Calculated properties

a substitutional phosphorus impurity on a host site 4.0 Å below the stepped (321) face of molybdenum was studied in r2SCAN+rVV10 on rescaled rev-vdW-DF2 geometries (remark: the same calculation in rev-vdW-DF2 missed its lab check on pure metals), where its substitutional incorporation energy (P source: gaseous PH3 minus 3/2 H2, Mo sink: crystalline Mo) equals 0.09 eV.
Within rev-vdW-DF2, W substituting for one Ti atom at a depth of 4.7 Å in Si-terminated C54 TiSi2(111) (lattice parameters a < b < c) (remark: this method missed its lab check on pure metals; the clean surface is partly reconstructed) is found to have a W_Ti defect formation energy with chemical potentials from solid W and solid Ti of 0.82 eV.
Within r2SCAN+rVV10 on rescaled rev-vdW-DF2 geometries, Si-terminated hexagonal MoSi2(10-11) with one Mo atom 1.2 Å below the surface replaced by Hf (remark: the same calculation in rev-vdW-DF2 missed its lab check on pure metals) is found to have a Hf_Mo defect formation energy with chemical potentials from solid Hf and solid Mo of -0.19 eV and a ΔE_seg (this site minus the equivalent site at 4.6 Å depth) of -0.47 eV.
the Sn_Ru defect 3.0 Å below the Ru(10-10) surface was studied in RPBE on rescaled rev-vdW-DF2 geometries (remark: the same calculation in rev-vdW-DF2 missed its lab check on pure metals), where its substitution energy E_sub (Sn from solid α-Sn, Ru to solid Ru) equals 1.01 eV and its ΔE_seg (this site minus the equivalent site at 4.6 Å depth) equals 0.15 eV.
the B_Rh defect 4.3 Å below the Rh(111) surface (structural relaxation displaces boron from the site) was studied in rev-vdW-DF2 (remark: this method missed its lab check on pure metals), where its substitutional incorporation energy (B source: gaseous BH3 minus 3/2 H2, Rh sink: crystalline Rh) equals 0.24 eV.
Within rev-vdW-DF2, S substituting for one Ni atom at a depth of 0.5 Å in Ni/Si-terminated NiSi(111) (sulfur atom shifts off its nominal site on relaxing, crystal axes b < a < c) (remark: this method missed its lab check on pure metals; metastable, as the impurity lies lower away from the site) is found to have a substitution energy with S referenced to gas-phase H2S minus H2 and Ni to ferromagnetic bulk Ni of -0.01 eV and a ΔE_seg (this site minus the equivalent site at 4.0 Å depth) of -2.81 eV.
Within BEEF-vdW on rescaled rev-vdW-DF2 geometries, a substitutional arsenic impurity on a host site 0.7 Å below the stepped (211) face of iridium (structural relaxation displaces arsenic from the site) (remark: the same calculation in rev-vdW-DF2 missed its lab check on pure metals; metastable, as the impurity lies lower away from the site) is found to have a substitutional incorporation energy (As source: gaseous AsH3 minus 3/2 H2, Ir sink: crystalline Ir) of -1.07 eV and a ΔE_seg (this site minus the equivalent site at 4.6 Å depth) of -1.86 eV.
substitutional In (Si site, 4.2 Å deep) in Si-terminated RhSi(011) (MnP prototype) (indices refer to a cell with b < a < c) was studied in rev-vdW-DF2 (remark: this method missed its lab check on pure metals), where its substitutional incorporation energy (In source: gaseous InH3 minus 3/2 H2, Si sink: crystalline Si) equals -0.05 eV.